First-principles data

2H-MoSe2 (P63/mmc) with Cl on 1% of the Se sites (3.2×10²⁰ cm⁻³), bulk layered crystal, periodic array of neutral dopants, at the undoped r2SCAN+rVV10 lattice, site symmetry 3m by r2SCAN+rVV10 (remark: not checked against measurements; another form is close in energy, and other methods may prefer it) → average Cl nearest-neighbor distance 2.496 Å, Cl offset from the regular lattice position 0.06 Å, total magnetic moment per dopant 0.11 μ_B, average nearest-neighbor distance of the replaced atom in the undoped crystal 2.530 Å